Simulation summary

Q: What does r2SCAN meta-GGA give for SrPtP2O7 (Imma)?
A: The a-axis hole effective mass is 0.17 m₀.

Task: estimate the r²SCAN+rVV10 result for Cs6AuBr2Cl3 (C2/m).
Answer: hole effective mass along [010] 2.1 m₀ and hole effective mass m_h* at 2° from [001] 26 m₀

Task: estimate the r²SCAN+rVV10 result for CsAgHBr3 (C2/m).
Answer: hole effective mass along [010] 0.69 m₀, hole effective mass m_h* at 9° from [001] 2.5 m₀ and hole effective mass at 9° from the normal to the bc plane 16 m₀

Task: estimate the r²SCAN+rVV10 result for Na3Dy2BiTe6 (C2/m).
Answer: effective mass of holes at 7° to the a-axis 0.92 m₀, hole effective mass along [010] 1.2 m₀ and hole effective mass m_h* at 7° from the (001) normal 2.4 m₀

Q: What does r²SCAN+U+rVV10 give for (NH4)2V(NH3)Cl5 (Pnma)?
A: The hole effective mass along [001] is 39 m₀ and the a-axis hole effective mass is 49 m₀.

Q: What does r²SCAN+rVV10 give for C16H16Cl2O2Sn (Cc)?
A: The effective hole mass 20° away from the [10−1] direction is 8.2 m₀, the hole effective mass along [010] is 28 m₀ and the effective hole mass 14° away from the [101] direction is 37 m₀.

Task: estimate the r2SCAN meta-GGA result for KNaAl2O(AsO4)2 (Pnma).
Answer: hole effective mass along [010] 1.8 m₀, hole effective mass along [001] 5.7 m₀ and a-axis hole effective mass 25 m₀

Q: What does r2SCAN meta-GGA give for RbZn4(BO3)3 (P2/c)?
A: The hole effective mass at 2° from the normal to the bc plane is 2.3 m₀, the hole effective mass along [010] is 3.8 m₀ and the hole effective mass m_h* at 2° from [001] is 18 m₀.

Q: What does r2SCAN meta-GGA give for ThHfFe2H6 (R-3m)?
A: The hole effective mass in the ab plane is 1.3 m₀ and the hole effective mass along [001] is 3.1 m₀.

Q: What does r2SCAN meta-GGA give for K3AuH4 (Pmmn)?
A: The hole effective mass along [001] is 3.2 m₀, the a-axis hole effective mass is 3.8 m₀ and the hole effective mass along [010] is 6.7 m₀.

Q: What does r²SCAN+rVV10 give for CaMgSnAs2 (Cmc21)?
A: The hole effective mass along [010] is 0.42 m₀, the a-axis hole effective mass is 0.78 m₀ and the hole effective mass along [001] is 1.1 m₀.

Task: estimate the r2SCAN meta-GGA result for Sr10(PO4)6S (P-3).
Answer: hole effective mass in the ab plane 12 m₀

Q: What does r2SCAN meta-GGA give for ordered NaTa0.5Nb0.5Se2 (P-6m2)?
A: The hole effective mass in the ab plane is 0.86 m₀ and the hole effective mass along [001] is 0.61 m₀.

Task: estimate the r2SCAN meta-GGA result for SbB2O4F (P32).
Answer: hole effective mass in the ab plane 2.4 m₀ and hole effective mass along [001] 2.2 m₀

Q: What does r²SCAN+rVV10 give for Cs2TeCl4F2 (I4/mmm)?
A: The hole effective mass in the ab plane is 1.1 m₀.

Task: estimate the r²SCAN+rVV10 result for Tl2CaCeS4 (P2/m).
Answer: hole effective mass m_h* at 5° from the (001) normal 0.37 m₀, hole effective mass along [010] 0.85 m₀ and effective mass of holes at 5° to the a-axis 1.6 m₀